MgBr₂, nanosheet by DFT-HSE06 → calculated minimum direct band gap 6.114 eV
BiSbSeTe₂, nanosheet by DFT-r2SCAN → electron affinity 4.44 eV
tetragonal Hg₂STe (space group P4̄m2), (001) plane strained biaxially by -1% by DFT-PBEsol → strain energy 0.786 meV per atom, average in-plane stress (tensile positive) -0.426 GPa
trigonal CaB₂I₈ (space group P3̄m1) by PBE+D3(BJ) → hole effective mass mh* harmonically averaged over directions 1.053 m_0